According to PET-OMat-S (machine-learned potential), MgZnO2 [P3m1] (-1% biaxial strain in the (0001) plane) has an energy relative to the unstrained cell of 1.586 meV/atom and a mean in-plane stress, positive in tension of -2.055 GPa.